Crystal & Space group & System & Method & Result \\
\hline
Bi2Se & I41/amd & +0.5% uniaxial strain along [001] & GFN1-xTB (tight binding) & volume 30.3 Å3/atom \\
ZnSnF6 & Pm & - & r²SCAN+D3(BJ)-ATM & calculated VBM–CBM gap 2.53 eV \\